- Sn2Cu6SiS9 in C2, monoclinic: r²SCAN+rVV10 average volume per atom 18.9 Å³ per atom
- Mg4N2S in Pnma, orthorhombic: r²SCAN+rVV10 average volume per atom 13.0 Å³ per atom